## InGaAl2N4 [I-4], (100) surface, 4.6 Å film
GGA-PBEsol results
conduction band minimum below the vacuum level: 3.54 eV

## monoclinic As$_2$Se$_3$ (arsenic triselenide) [C2/m], neutral V$_\text{Se}$ defect (site 3 of 3), As-rich limit, 30-atom supercell
SevenNet-l3i5+D3(BJ) (machine-learned potential) results
E$_{form}$: 0.95 eV

## rhombohedral TiTaC$_2$ [R$\bar{3}$m], neutral V$_\text{Ti}$ defect, 32-atom host supercell, chemical potentials taken from the elemental phases
optB86b-vdW results
remark: doubtful: it includes the strain energy of another functional's geometry
E$_{form}$: 7.38 eV

## Bi5SbSe9, sheet
r²SCAN results
mean nearest-neighbour (NN) spacing: 2.871 Å
out-of-plane distance between the outermost atoms: 6.995 Å
lattice parameter along the a axis: 4.135 Å
b: 21.51 Å
average distance from Se to its 3 nearest neighbors: 2.917 Å

## ScAg$_2$, thin film exposing the (100) face, around 7 angstroms thick, outermost silver swapped out for mercury
HSE06 results
remark: doubtful: this k-mesh is coarse for a metal
electron work function: 3.92 eV

## orthorhombic Ga$_2$AlAs$_2$Sb [Imm2], neutral V$_\text{Ga}$ defect (next to 4 As), 30-atom host supercell
GGA-PBEsol results
remark: doubtful: the moment doesn't fit the electron count, so bands are partly filled on this k-mesh
M$_{tot}$ per cell: 0.709 μB
maximum local spin moment: 0.074 μB

## CaSiTe3 [R3m], sheet, 2 layers
rev-vdW-DF2 results
remark: doubtful
electron work function: 4.99 eV

## (010) orthorhombic Mo$_3$WSi$_8$ surface [Immm], 3.9 Å slab
GGA-PBE results
N(E) within ~0.2 eV of E$_F$: 1.156 states/eV per atom

## (11$\bar{2}$0) trigonal GaAlNP surface [P3m1], 5.3 Å slab
LAK results
valence band maximum below the vacuum level: 5.70 eV

## (11$\bar{2}$0) rhombohedral ScAlN$_2$ surface [R$\bar{3}$m], 9.1 Å slab
rSCAN results
conduction band minimum below the vacuum level: 2.68 eV

## Sn3PbSeS3 [P4/mmm]
vdW-DF2 results
E$_f$: -0.68 eV atom⁻¹

## orthorhombic IrSbTe [Pca2$_1$]
GGA-PBE results
calculated minimum direct band gap: 0.838 eV

## (001) orthorhombic Ni$_2$AuSn surface [Cmcm], 8.6 Å slab
GGA-PBE results
electron work function: 4.80 eV

## (100) orthorhombic K$_2$Au$_3$ surface [Immm], 4.8 Å slab
r²SCAN results
remark: doubtful
electron work function: 3.51 eV

## KBiO3 [R-3]
HSE06@PBE results
calculated band-gap energy: 2.38 eV
experiment: KBiO3 (phase not stated): band gap 2.04 eV

## Lu$_2$Pd$_2$In, thin film exposing the (100) face, thickness ≈ 8 Å, indices referred to the ordered cell
r²SCAN results
electron work function: 3.39 eV

## hexagonal AlBNP [P$\bar{6}$m2], neutral B$_\text{Al}$ defect, 48-atom host supercell, chemical potentials taken from the elemental phases
PBE+D3(BJ) results
E$_{form}$: 1.22 eV

## tetragonal Li$_2$Fe$_2$PAs [P4mm]
GGA-PBEsol results
N(E) within ~0.4 eV of E$_F$: 0.554 states/eV per atom
modulus of rigidity (Hill average): 47.95 GPa
aggregate Young's modulus Y (VRH): 119.1 GPa
elastic modulus C$_{11}$: 170.5 GPa
elastic modulus C$_{12}$: 44.24 GPa
elastic modulus C$_{13}$: 39.73 GPa

## RuPdSi4 [R-3m], (11-20) surface, 4.0 Å film
GGA-PBE results
N(E) within ~0.2 eV of E$_F$: 0.319 states/eV per atom

## (11$\bar{2}$0) trigonal Y$_3$C$_2$Br surface [P$\bar{3}$m1], 7.2 Å slab
LDA results
valence band maximum below the vacuum level: 2.87 eV

## rhombohedral Sc$_2$In$_2$Al$_3$GaO$_{12}$ [R3]
GGA-PBE results
electron effective mass: 0.37 m_e

## monoclinic LiNbO$_3$ (lithium niobate) [C2/c], (001) face, 14.7 Å slab
r²SCAN results
valence band maximum below the vacuum level: 6.46 eV

## monoclinic Cs$_2$TeSe$_4$ [C2/m]
GGA-PBEsol results
highest Gamma-point phonon wavenumber of the calculated cell: 251.3 cm⁻¹

## monoclinic ScIn$_2$Cu$_3$O$_6$ [C2/m]
GGA-PBEsol results
volume: 13.3 Å3/atom